DFT results

clean W(110), tetrakis(tert-butoxo)hafnium adsorbed on a full inhibitor layer of acetylacetone (enol) (bound by Hacac → C5H7O2* + ½ H2; 2.7 per nm²), 1.48 nm² cell, gas at 10 Pa
functional: transition-state theory on r2SCAN+rVV10
remark: not checked against measurements; with estimated vibrations
log10 of the equilibrium fractional coverage by the intact molecule, ignoring reactions (250 °C): -9.4

amorphous SiO2 with 4.1 F per nm², Mo(CO)6 adsorbed, 1.45 nm² cell, gas at 10 Pa
functional: transition-state theory on optB88-vdW//r2SCAN+rVV10
remark: not checked against measurements; one patch of a glass that a learned potential made; the slab has a lower form
log10 of the equilibrium fractional coverage by the intact molecule, ignoring reactions (250 °C): -6.1

amorphous Al2O3 with 7.2 OH per nm², bis(tert-butylimido)bis(dimethylamido)molybdenum adsorbed on a full inhibitor layer of butylphosphonic acid (bound by BuPO3H2 + OH* → PC4H10O3* + H2O; 5.4 per nm²), less one molecule per cell,, 1.11 nm² cell, gas at 10 Pa
functional: transition-state theory on r2SCAN+rVV10
remark: not checked against measurements; crowded by its periodic images; one patch of a glass that a learned potential made; the reference layer relaxed to a lower form; the slab has a lower form; with estimated vibrations
log10 of the equilibrium fractional coverage by the intact molecule, ignoring reactions (250 °C): -7.9

amorphous Si3N4 with surface densities of 4.3 NH2 and 4.3 NH per nm², B2H6 adsorbed, 1.16 nm² cell, gas at 10 Pa
functional: transition-state theory on HSE06-D3(BJ)//r2SCAN+rVV10
remark: not checked against measurements; one patch of a glass that a learned potential made; the slab has a lower form
log10 of the equilibrium fractional coverage by the intact molecule, ignoring reactions (250 °C): -6.8